InAl3P2Sb2 (P3m1) by HSE06 -> calculated band gap 0.97 eV
monoclinic YAu₆Al (010) surface (C2/m), 8.6 Å thick film by PBEsol -> calculated band gap 0.00 eV
Sb2OSSe (C2/m), sheet, 2 layers by HSE06+D3 -> calculated band gap 2.18 eV
tetragonal TaWMo₂ (P4/mmm) by HSE06 -> calculated band gap 0.00 eV
OsAl, (110) surface slab, thickness ~11 Å, Ir replacing the outermost Os atoms by WC -> calculated band gap 0.00 eV
rhombohedral RhPt₃ (11-20) surface (R-3m), 8.2 Å thick film by HSE06 -> calculated band gap 0.00 eV
Rh4PtGa5 (P4/mmm), (110) surface, 8.3 Å film by LDA -> calculated band gap 0.00 eV
tetragonal Ca₃Mg₂Al (110) surface (P4/mmm), 8.1 Å thick film by HSE06 -> calculated band gap 0.00 eV
HfZrSe2H4 (Pm) by evGW0@r2SCAN -> calculated band gap 1.32 eV
In3Sb2 (P-3m1), (10-10) surface, 4.2 Å film by HSE06 -> calculated band gap 0.00 eV
monoclinic PbSn₅Se₆ (010) surface (C2/m), 12.7 Å thick film by HSE06 -> calculated band gap 1.12 eV
tetragonal HfZrBi (110) surface (I4mm), 10.6 Å thick film by TM -> calculated band gap 0.00 eV
SrCaGe (P-62m) by HSE06 -> calculated band gap 0.27 eV
monoclinic CoRh₃Pt₂Al₈ (Cm) by r2SCAN+rVV10 -> calculated band gap 0.00 eV
MgScZr₂, (110) surface slab, thickness ~9 Å, Zn replacing the outermost Mg atoms by vdW-DF2 -> calculated band gap 0.00 eV
Pt₂NiAg, (11-20) surface slab, thickness ~8 Å, Cu replacing the outermost Ag atoms by HSE12 -> calculated band gap 0.00 eV